Simulation summary

Ag2CuAuSb2 (P-4m2)
functional: vdW-DF-cx
density of states N(E) averaged over approximately E_F ± 0.4 eV: 0.301 states/eV per atom
highest Γ-point phonon frequency of the simulation cell: 177.1 cm-1